Calculated properties

Q: What does HSE06 give for a neutral Zr vacancy (5-fold site) in Zr5Sb3Se (P63/mcm) (36-atom cell, from the pure elements) (remark: doubtful: it includes the strain energy of another functional's geometry)?
A: The formation energy is 1.17 eV.

Task: estimate the LDA result for a neutral P vacancy in In2PBi (I-42d) (32-atom cell, from the pure elements) (remark: doubtful: it includes the strain energy of another functional's geometry).
Answer: formation energy 2.18 eV

Task: estimate the MACE-MPA-0 (machine-learned potential) result for Vac_Pd^0 (site 2 of 3) in orthorhombic intermetallic Pd5CuSn2 (Pbam, #55) (relative to the pure elements, supercell of 32 atoms).
Answer: formation energy 1.17 eV

Task: estimate the MS0 result for Vac_Y^0 in orthorhombic intermetallic YTiAu6 (Pmm2, #25) (relative to the pure elements, supercell of 32 atoms) (remark: doubtful: it includes the strain energy of another functional's geometry).
Answer: formation energy 4.53 eV

Task: estimate the SCAN result for Vac_Ge^0 in tetragonal strontium palladium ruthenium germanide SrPdRuGe2 (I-4m2, #119) (relative to the pure elements, supercell of 25 atoms) (remark: doubtful: it includes the strain energy of another functional's geometry).
Answer: formation energy 2.94 eV

Q: What does PET-OMAD-S (machine-learned potential) give for Te_Sn^0 (next to 1 Se and 5 Te) in triclinic Sn2Ge5Se3Te4 (P1, #1) (relative to the pure elements, supercell of 28 atoms)?
A: The formation energy is 0.89 eV.

Task: estimate the HSE06 result for Vac_S^0 in tetragonal cesium lutetium bismuth sulfide Cs2Lu2Bi2S (I4/mmm, #139) (relative to the pure elements, supercell of 35 atoms) (remark: doubtful: it includes the strain energy of another functional's geometry).
Answer: formation energy 4.39 eV

Task: estimate the vdW-DF-C09 result for Sc_Zn^0 (site 1 of 2) in rhombohedral intermetallic Sc4Zn3Al (R-3m, #166) (relative to the pure elements, supercell of 32 atoms) (remark: doubtful: it includes the strain energy of another functional's geometry).
Answer: formation energy 1.74 eV

Q: What does r2SCAN give for Vac_Al^0 (site 2 of 2) in triclinic intermetallic Ba2Al3 (P-1, #2) (30-atom supercell, Ba-rich conditions)?
A: The formation energy is 0.31 eV.

Q: What does PET-OMat-S (machine-learned potential) give for Mg_Se^0 (next to 1 Mg and 3 Zn) in monoclinic Zn3Mg3S4Se2 (Cm, #8) (relative to the pure elements, supercell of 36 atoms)?
A: The formation energy is 4.17 eV.

Q: What does r2SCAN give for Ge_Fe^0 in tetragonal iron aluminum germanide FeAlGe (I4mm, #107) (relative to the pure elements, supercell of 27 atoms)?
A: The formation energy is 3.54 eV.

Q: What does r2SCAN+SOC give for Sc_Sn^0 in hexagonal scandium tin antimonide Sc10Sn3Sb3 (P-62m, #189) (relative to the pure elements, supercell of 32 atoms) (remark: doubtful: it includes the strain energy of another functional's geometry)?
A: The formation energy is 3.17 eV.